DFT results

## an extra N atom in amorphous Ru50Ta50, in one cell, at the most stable site, with nearby atoms Ta 2.06, Ta 2.07, Ta 2.10, Ta 2.16, Ta 2.19 Å away
DFT-r2SCAN results
remark: a most stable site has a host atom moved to another place, and a lower one may have been missed; a learned potential made the glass
lowest of the three normal-mode frequencies of nitrogen in a rigid host: 472 1/cm
intermediate of the three vibrational eigenfrequencies of the N atom in a static host: 515 1/cm
highest of the three N vibrational frequencies with host atoms fixed: 623 1/cm

## interstitially dissolved nitrogen just under the stepped (321) face of molybdenum, N coverage 5.4 atoms/nm² (3 per cell), most weakly bound atom at its most stable site 2.15–4.3 Å below the surface, the rest staying adsorbed
rev-vdW-DF2 results
remark: a whole plane shifted sideways, so it may depend on the slab's size
lowest of the three N normal-mode frequencies in a rigid host: 423 1/cm
N vib. freq. (fixed host, 2nd highest of 3 modes): 440 1/cm
highest of the three vibrational frequencies of N (host atoms fixed): 760 1/cm